{"formula": "tetragonal zinc tin arsenide", "sg": "P-4m2, no. 115", "case": "on the lattice of ZnSnP2", "xc": "r²SCAN", "average nearest-neighbor distance [Å]": 2.406, "mean bond length between the As site and its 4 nearest neighbours [Å]": 2.451}
{"formula": "tetragonal ordered Mg0.25Cd0.25Zn0.5", "sg": "I4/mmm, no. 139", "case": "on the lattice of MgAuZn2", "xc": "r²SCAN", "average nearest-neighbor distance [Å]": 2.792, "mean bond length between the Cd site and its 12 nearest neighbours [Å]": 2.809}